DFT results

| compound | symmetry | case | functional | result |
|---|---|---|---|---|
| magnesium hafnium fluoride (MgHfF6) | P-31c | - | MVS | computed smallest direct gap 8.941 eV |
| InGa3Al2As2Sb4 | P1 | -1% uniaxial strain along [010] | HSE12 | computed smallest direct gap 1.284 eV |
| aluminum oxide (AlO) | Imm2 | - | PBE0 | computed smallest direct gap 4.052 eV |
| ordered Cd0.4Hg0.4Zn0.2Se | I-4m2 | -2% uniaxial strain along [001] | DFT-HSE06 | computed smallest direct gap 0.823 eV; energy relative to the unstrained structure 0.920 meV per atom; σ (uniaxial, tension positive) -0.582 GPa |
| CdHg3Se2Te2 | Cmm2 | on the lattice of MgHg3Se2Te2 | DFT-HSE06 | computed smallest direct gap 0.198 eV |
| ordered LiBa0.5Sr0.25Ca0.25P | C2/m | +1.5% uniaxial strain along [100] | GLLB-SC | computed smallest direct gap 2.375 eV |
| C2F4 | P2_1/c | at 4 GPa | PBEsol+D3 | computed smallest direct gap 5.072 eV |
| ICl3 | P-1 | - | HSE06+D3 | computed smallest direct gap 2.997 eV; direction-averaged hole mass m_h (harmonic mean) 2.252 mₑ |
| BaMgS2 | Pmmn | - | DFT-HSE06 | computed smallest direct gap 3.253 eV |
| Al3BP4 | R3m | - | DFT-HSE06 | computed smallest direct gap 1.995 eV |
| bismuth aluminum oxide (BiAlO3) | Pcca | - | DD-r2SCANH | computed smallest direct gap 4.321 eV |
| C4H6Cl10Ge4 | P-1 | -1% uniaxial strain along [010] | rVV10 | computed smallest direct gap 3.433 eV |